First-principles data

## CdAl4O7 (space group C2/c)
DD-r2SCANH with spin-orbit coupling results
calculated bandgap energy: 7.06 eV

## Mn2FeAl3 (space group C2/m, no. 12)
r²SCAN results
calculated bandgap energy: 0.00 eV

## Tb4PdGa12 (space group Im-3m, no. 229)
r²SCAN results
remark: 4f levels left out
calculated bandgap energy: 0.00 eV

## BaCd2O3 (space group Imm2, no. 44)
r2SCANh results
calculated bandgap energy: 1.56 eV